First-principles data

monoclinic NbTe6V2 [C2/m, monoclinic] / r2SCAN+rVV10 / E_exf: 22.4 meV Å⁻² / energy per atom required to isolate a layer from the bulk: 86 meV per atom / Fermi-level DOS of the isolated layer: 0.32 per eV per atom / work function W of the 2D sheet: 5.05 eV / monolayer thickness between outermost atomic centers: 3.67 angstrom